1. NH3 adsorbed on Ru(0001) precovered with 2.0 tmm per nm², 1.02 nm² cell, tmm: trimethylenemethane: RPBE//rev-vdW-DF2 (remark: the same calculation in rev-vdW-DF2 missed its lab check on clean surfaces) energy of adsorption (negative = exothermic) -0.32 eV, change in adsorption energy relative to the clean surface (positive = weaker binding) 0.32 eV
2. bare α-Al2O3(0001), ordered monolayer of the amine C4H11N (R-NH2 → RNH2*, R = butyl), 3.41 molecules per nm², 2 per cell: rev-vdW-DF2 (remark: this kind of calculation missed its lab check) SAM thickness (uncoated surface's top atom to molecules' top atom, H atoms excluded) 4.4 Å
3. N dangling bond (backed by two Si) near the interface of SiO2 on Si3N4 (model 2), 5.1 angstroms inside the Si3N4 (amorphous) from interface 1: TASK (remark: one site in one model; the same calculation in HSE06 missed its lab check) disproportionation energy U_eff for 2 D^q → D^(q+1) + D^(q−1), q = 0 0.96 eV
4. clean (110) surface of tungsten, N atom (bonded to 3 C, and to W of the surface; one of 2 alike) of intact adsorbed 1,3-dimethylimidazol-2-ylidene, surface coverage 0.88 nm⁻²: r²SCAN ΔSCF on r²SCAN+rVV10 geometries (remark: its lab check passed, but had no case like this) N 1s core-level binding energy (CLBE, Fermi-level reference, aligned to one measured peak) 400.17 eV
5. gaseous TaCl3(OAc), name: (acetato)trichlorotantalum: ωB97M-V//ωB97X-D3(BJ) (remark: not checked against measurements; a ground state's spin is unsure) adiabatic electron affinity Eea 1.58 eV
6. [Pd(C2H7NO)(H2O)2]²⁺ in aqueous solution, square planar, singlet, ligand bound by 1 alcohol OH and 1 amine N, protonated at coordinated alcohol O; ligand, in any protonation state: ethanolamine: ωB97M-V/SMD//B3LYP-D4 with 12 explicit outer waters total IAO charge on the outer water molecules 0.49 e
7. bare molybdenum(110), reaction Mo(MeCp)(CO)2(NO) → Mo(MeCp)(CO)2(NO)* (between the inhibitors; Mo(MeCp)(CO)2(NO) = dicarbonyl(methylcyclopentadienyl)(nitrosyl)molybdenum) at a full inhibitor layer of butanethiol (bound by BuSH → C4H9S* + ½ H2; 5.9 per nm²), less one molecule per cell,, 10 Pa gas pressure, 1.54 nm² cell: transition-state theory on r²SCAN+rVV10 (remark: not checked against measurements; from a constrained structure, not a true saddle; the inhibitors move aside, over an unknown barrier; the top may be a constrained point on the way into the layer; with estimated vibrations) log10 of the first-order pre-exponential factor for reaction of the adsorbed species in s⁻¹ at 250 °C 12.1, lg(k/s⁻¹) for the reaction starting from the adsorbed state, 250 °C 1.8
8. amorphous In-Ga-Zn-O (In:Ga:Zn = 2:1:1), In atom (neighbours O at 2.04, 2.09, 2.14 and 2.17 Å; nearest metal Zn at 3.25 Å; 2.22 Å from the defect) at an O vacancy (charge +2; the missing O was bonded to 2 In and 1 Ga; nearest metals In at 2.2 Å, Ga at 2.7 Å, Zn at 2.7 Å, In at 2.7 Å and Zn at 3.0 Å): LAK ΔSCF on r²SCAN geometries (remark: not checked against measurements; a learned potential made the glass; without the cell's charged background, about 0.2 eV higher per unit of positive charge) XPS chemical shift ΔEb of the In 3d level relative to its mean in the defect-free film 0.81 eV